{"compound": "clean AlSb(110)", "system": "reaction In(CH3)3(g) → In(CH3)2* + CH3* (dissociative adsorption; In(CH3)2 goes to the Sb atom and CH3 to the Al atom) at two bonded surface atoms (bare Al and bare Sb), 1.61 nm² cell", "method": "r2SCAN+rVV10", "zero-point energy correction to the reaction energy from the separated reactants to the product [eV]": 0.05}
{"compound": "α-cristobalite SiO2(101) slab with 4.9 single Si–OH groups per square nanometer of surface", "system": "reaction O-Mg(C5H5)* + N2H4 → O-Mg(NHNH2)* + CpH (co-reactant's ligand exchange; following O-H* + MgCp2 → O-Mg(C5H5)* + CpH; the grafted Mg is bonded to one O and one OH of the surface), simulation cell of area 1.63 nm²", "method": "r2SCAN+rVV10", "remark": "other bonds change too", "ZPE correction to the reaction energy from separated reactants to separated products [eV]": 0.09}
{"compound": "(100) surface of Si0.5Ge0.5 in the 2×1 reconstruction with one H at each end of every dimer", "system": "etch step (*Ge)(*Si)(*SiH)GeH + Cl2(g) → (*Ge)(*SiH)GeHCl + *SiCl (Cl2 breaking the Ge-Si back bond), initial Ge coordination: H 1.54, Si 2.40, Si 2.46, Ge 2.44 Å, 2.40 Å bond broken, cell area 1.22 nm²", "method": "r2SCAN+rVV10", "remark": "one random arrangement of the alloy", "ZPE correction to the reaction energy (separated reactants → product) [eV]": 0.03}
{"compound": "glassy Y2Si2O7", "system": "reaction Si-O + HF → Si-F + H-O of one molecule with one Si-O bond, for one representative 1.64 Å Si–O bond, attacked Si coordinated by 4 O, leaving O by 2 Si, Si–O–Si angle 134°", "method": "r2SCAN+rVV10", "remark": "a learned potential made the glass", "reaction-energy zero-point correction ΔZPE (free gas and pristine glass as reference) [eV]": 0.12}
{"compound": "glassy SnO2", "system": "reaction Sn-O + HBr → Sn-Br + H-O of one molecule with one Sn-O bond, attack on Sn bonded to 6 O, cleaving one typical 2.17 Å bond to O that links 3 Sn, at 101° and 106° to that bond", "method": "r2SCAN+rVV10", "remark": "a learned potential made the glass; other bonds change too; the molecule falls apart with no barrier", "reaction-energy zero-point correction ΔZPE (free gas and pristine glass as reference) [eV]": 0.18}
{"compound": "otherwise adsorbate-free InN(10-10) surface", "system": "reaction OH* + H* → O* + H2(g) (elimination from an adsorbed fragment; the group's H leaves with the other site's H) at two bonded surface atoms (In-OH and N-H), surface supercell of 1.61 nm²", "method": "r2SCAN+rVV10", "remark": "the path's product lies well above the lowest; the surface rearranged as it relaxed", "change in the reaction energy on including ZPE, with the products fully separated [eV]": -0.33}
{"compound": "LiF(100)", "system": "ligand transfer F* + HCOOH → HCOO* + HF, which hands HCOO to a top Li atom (originally bonded to 5 F), 1.18 nm² cell", "method": "r2SCAN+rVV10", "remark": "the ligand ends on another atom", "ZPE correction to the reaction energy (separated reactants → separated products) [eV]": -0.11}
{"compound": "pristine amorphous InGaZnO4", "system": "etch step *GaF + HF(g) → *GaF-F + H (on 1 O), where F is shared with In (HF splitting its H-F bond; once the site has reacted with 1 HF), at a site with one Ga that starts bonded to O at 1.87, O at 1.89, O at 1.90, O at 1.94 and F at 2.20 Å, 1.16 nm² cell", "method": "r2SCAN+rVV10", "remark": "one patch of a glass that a learned potential made; the product is barely a minimum; the reference surface relaxed to a lower form", "ZPE correction to the reaction energy (separated reactants → product) [eV]": 0.11}
{"compound": "hydroxylated β-Ga2O3(010) with 5.8 terminal and 5.8 bridging OH/nm²", "system": "reaction O-GaEt2* + OH → O-GaEt(OH)* + Et (ligand's substitution by a radical; following O-H* + GaEt3 → O-GaEt2* + C2H6; the grafted Ga is bonded to one O and one OH of the surface), surface supercell of 1.37 nm²", "method": "r2SCAN+rVV10", "ZPE correction to the reaction energy, separated reactants → separated products [eV]": -0.02}
{"compound": "Ge(001) 2×1 surface without co-adsorbates", "system": "reaction SiH2Cl* → SiHCl* + H* (decomposition of an adsorbed fragment; the group's H moves to a surface Ge atom that is two bonds from its site, and its Si atom bonds to a surface Ge atom that is two bonds from its site) at the two atoms of one dimer (Ge-SiH2Cl and Sn-Cl), surface supercell of 2.56 nm²", "method": "r2SCAN+rVV10", "remark": "a state with two lone dangling bonds may have a lower, spin-polarized form; the reference surface relaxed to a lower form", "ΔE_ZPE of the reaction [eV]": -0.02}
{"compound": "bare InP(110)", "system": "reaction Si2Cl6 → SiCl3* + SiCl3* (dissociative adsorption; SiCl3 = trichlorosilyl), 1.47 nm² cell", "method": "r2SCAN+rVV10", "zero-point energy correction to the reaction energy from the separated reactants to the product [eV]": 0.01}
{"compound": "alpha-AlF3 (01-12), 5-fold coordinated site", "system": "ligand transfer F* + AlCl(CH3)2 → Cl* + AlF(CH3)2, which hands Cl to a top Al atom (originally bonded to 5 F; already with 1 Cl in place of as many F), cell area 1.92 nm²", "method": "r2SCAN+rVV10", "remark": "other bonds change too; the ligand ends on another atom", "ZPE correction to the reaction energy (separated reactants → separated products) [eV]": -0.04}
{"compound": "bare (0001) surface of β-Si3N4", "system": "etch step SF4(g) → 3 F (each on 1 Si) + SF (on 1 N), with the surface's Si-N parted, and Si-N and Si-N formed (SF4 breaking its S-F bond), in-plane cell area of 1.50 nm²", "method": "r2SCAN+rVV10", "remark": "the surface is metastable, as it has a lower form", "ZPE correction to the reaction energy (separated reactants → product) [eV]": 0.05}
{"compound": "hydroxylated monoclinic HfO2(-111), with 2.3 terminal OH and 2.3 bridging OH per nm²", "system": "reaction O-TaCl4* + H2O → O-TaCl3(OH)* + HCl (co-reactant's ligand exchange; following O-H* + TaCl5 → O-TaCl4* + HCl; the grafted Ta is bonded to two O of the surface), 1.31 nm² cell", "method": "r2SCAN+rVV10", "remark": "the reference surface relaxed to a lower form; the surface rearranged as it relaxed", "ZPE correction to the reaction energy from separated reactants to separated products [eV]": -0.07}
{"compound": "clean Ni(111)", "system": "reaction ZnEt2 → ZnEt* + Et* (dissociative adsorption), surface supercell of 0.83 nm²", "method": "r2SCAN+rVV10", "zero-point energy correction to the reaction energy from the separated reactants to the product [eV]": -0.06}
{"compound": "non-crystalline SiBCN with 8 atom % H (represented by Si28B24N54C8H10)", "system": "reaction B-C + CH3OH → B-OCH3 + H-C of one molecule with one B-C bond, at one 1.42 Å bond picked for a low product, with the attacked B bonded to 1 N and 1 C, and the leaving C to 1 B and 2 Si at angles of 117° and 125° to the bond", "method": "r2SCAN+rVV10", "remark": "the glass is a bond-switching model; this glass's gap and easiest reactions may be those of defects; the molecule splits at another bond first; the attacked bond doesn't fully break", "reaction-energy zero-point correction ΔZPE (free gas and pristine glass as reference) [eV]": 0.08}
{"compound": "otherwise H-covered Ge(110)", "system": "reaction Si2H5* + H* → SiH2* + SiH4(g) (elimination from an adsorbed fragment; the group's SiH3 leaves with the other site's H) at two bonded surface atoms (Ge-Si2H5 and Ge-H), 1.36 nm² cell", "method": "r2SCAN+rVV10", "remark": "other bonds change too", "change in the reaction energy on including ZPE, with the products fully separated [eV]": -0.03}
{"compound": "hydrogen-terminated diamond(111), one H atom per top C", "system": "etch step (*C)3CH + I(g) → (*C)3C• + HI(g) (I• taking H), cell area 0.88 nm²", "method": "r2SCAN+rVV10", "remark": "without the halogen atom's spin-orbit coupling", "ZPE correction to the reaction energy (separated reactants → separated products) [eV]": -0.20}
{"compound": "otherwise clean AlN(10-10)", "system": "reaction Zn(C2H5)2(g) + NH2* → NH(ZnC2H5)* + C2H6(g) (exchange with a surface group; the two bonds swap partners) at a surface Al atom, a neighbouring N bears H, 1.23 nm² cell", "method": "r2SCAN+rVV10", "ZPE correction to the reaction energy from separated reactants to separated products [eV]": 0.01}
{"compound": "glassy In2O3", "system": "reaction In-O + HCl → In-Cl + H-O of one molecule with one In-O bond, for a single typical 2.24 Å bond, target In 6-fold coordinated by O, leaving O 4-fold by In at 90°, 110° and 167° to the bond", "method": "r2SCAN+rVV10", "remark": "a learned potential made the glass; other bonds change too; the molecule falls apart with no barrier; includes a lasting rearrangement of the glass", "reaction-energy zero-point correction ΔZPE (free gas and pristine glass as reference) [eV]": 0.19}
{"compound": "glassy La2Si2O7", "system": "reaction Si-O + H2S → Si-SH + H-O of one molecule with one Si-O bond, at one 1.58 Å bond selected for low product energy, attacked Si coordinated by 4 O, leaving O by 1 Si and 2 La, its other bonds at 103° and 147° to the breaking bond", "method": "r2SCAN+rVV10", "remark": "a learned potential made the glass; other bonds change too; the molecule falls apart with no barrier; the attacked bond doesn't fully break", "reaction-energy zero-point correction ΔZPE (free gas and pristine glass as reference) [eV]": 0.14}
{"compound": "bare GaAs(110) slab", "system": "etch step (*As)(*Br)GaBr2 → the surface without it + GaBr3(g) (GaBr3 leaving; once the site has reacted with 3 Br2), in-plane cell area of 1.35 nm²", "method": "r2SCAN+rVV10", "zero-point energy change of reaction, to the separated products [eV]": -0.02}
{"compound": "GaN(0001), with OH on three in four of the top Ga atoms and H2O on the rest", "system": "etch step *Ga + *OH + HBr(g) → *Ga-Br + H2O(g) (HBr turning OH into H2O), 1.05 nm² cell", "method": "r2SCAN+rVV10", "remark": "other bonds change too; the polar slab has an unscreened field; the surface is metastable, as it has a lower form", "ZPE correction to the reaction energy (separated reactants → separated products) [eV]": 0.06}
{"compound": "bare tetragonal W2N(001), of the β-Mo2N type", "system": "etch step XeF2(g) → F (on 1 W) + XeF (near the surface, with no covalent bond to it) (XeF2 breaking its Xe-F bond), cell area 1.46 nm²", "method": "r2SCAN+rVV10", "remark": "the surface is metastable, as it has a lower form", "zero-point energy correction to the reaction energy, from separated reactants to product [eV]": 0.01}